Simulation summary

La2WN4 (Fddd, No. 70)
functional: r²SCAN+SOC
valence-band spin-splitting energy: 0.00 meV
k-linear spin-splitting coefficient of the valence band: 0.00 eV Å
conduction-band spin splitting Δ_c: 0.00 meV
spin-splitting coefficient α for conduction electrons: 0.00 eV Å

Sc2AgIn (Fm-3m, No. 225)
functional: r²SCAN
optical absorption per unit volume of a small spherical particle in water between 400 and 700 nm: 20 μm²/μm³
optical absorption per unit volume of a small spherical particle in water between 700 and 1350 nm: 7.3 μm²/μm³

YRuRh2Ga4 (R-3m, No. 166)
functional: r²SCAN
Y 4d partial density of states at the Fermi level per eV per Y atom: 0.61
Ru 4d partial density of states at the Fermi level per eV per Ru atom: 0.41
Rh 4d partial density of states at the Fermi level per eV per Rh atom: 0.37
Ga 4s partial density of states at the Fermi level per eV per Ga atom: 0.013
Ga 4p partial density of states at the Fermi level per eV per Ga atom: 0.16

Co2Rh3Pt3 (Pmmm)
functional: r²SCAN
density of states at the Fermi energy: 0.85 per eV per atom

Rh2PtGa2 (P-3m1, No. 164)
functional: r²SCAN
optical absorption per unit volume of a small spherical particle in water between 400 and 700 nm: 18 μm²/μm³
optical absorption per unit volume of a small spherical particle in water between 700 and 1350 nm: 6.6 μm²/μm³

RbGaAl2Cl8 (R-3)
functional: r²SCAN+rVV10
modulus of the gallium nuclear quadrupole coupling e²Qq/h: 0.139 MHz
position of the highest-frequency peak in the gallium NQR spectrum: 0.070 MHz
main component V_zz of the EFG tensor at Al: -0.148 ×10²¹ V/m²
Al quadrupolar asymmetry parameter η_Q: 0.00
modulus of the aluminum nuclear quadrupole coupling e²Qq/h: 0.524 MHz
position of the highest-frequency peak in the aluminum NQR spectrum: 0.157 MHz

V2Cl3F (C2/m, No. 12)
functional: r²SCAN+U+rVV10
electron effective mass m_e* along the b direction: 3.6 m_0
electron effective mass along the c axis: 6.8 m_0

C16H10S2 (P-1)
functional: r²SCAN+SOC
r2SCAN band gap with spin-orbit coupling: 2.97 eV

SmPd2Ga (Pnma, No. 62)
functional: r²SCAN
L*: 77
CIELAB red-green coordinate a*: 1
CIE b*: 1
chroma (C*_ab): 2

BaSr2Mn2Si4O14 (C2, No. 5)
functional: r²SCAN+U
elastic constant C44: 57.6 GPa
elastic constant C55: 59.5 GPa
elastic constant C66: 17.6 GPa
elastic constant C15: -2.9 GPa
elastic constant C25: -5.8 GPa
elastic constant C35: -1.0 GPa

C23H22O5 (P1)
functional: r²SCAN+rVV10
⟨q_Bader⟩(C): 0.19 e
⟨q_Bader⟩(H): 0.07 e
⟨q_Bader⟩(O): -1.19 e

SnSbSe3 (P21/m)
functional: r²SCAN+rVV10
real permittivity ε′ at 633 nm: 20
Im(ε) at 633 nm: 20